Calculations on HfNi4Ga (Cmmm) with HSE06 yield a calculated band gap of 0.0 eV.
Calculations on YRuAl (P-6m2) with vdW-DF2 yield a calculated band gap of 0.0 eV.
Calculations on BaZnSi2N4 (I-4) with vdW-DF yield a calculated band gap of 1.0 eV.
Calculations on B2 TiRu (Pm-3m) with HSE06 yield a calculated band gap of 0.0 eV. Experiment gives TiRu (Pm-3m) a band gap of 0 eV (B2, a metal, no gap).
With HSEsol+SOC, we obtain for ordered Mg0.5Zn0.5Ti (P4mm) (same cell size and shape as MgSc2Zn) a calculated band gap of 0.0 eV.
With HSE06, we obtain for ZrIrBi (F-43m) a calculated band gap of 0.9 eV.
Calculations on TiV2Ga3 (Cmmm) (+2.4% uniaxial deformation along [010], cell otherwise fixed) with HSE06 yield a calculated band gap of 0.0 eV.
Calculations on Pb5Sn3Se8 (R-3m) (same cell size and shape as Cd5Sn3Se8) with r2SCAN yield a calculated band gap of 0.0 eV.
Calculations on inverse perovskite Sc3InN with HISS yield a calculated band gap of 0.0 eV.
Calculations on Mg3BN3 (P63/m) (at 12 GPa) with HSE06 yield a calculated band gap of 3.6 eV.
With r²SCAN+SOC, we obtain for Zn4Ag3 (I4/mmm) a calculated band gap of 0.0 eV.
With HSE06, we obtain for CdHgZn4S2Te4 (C222) a calculated band gap of 1.3 eV.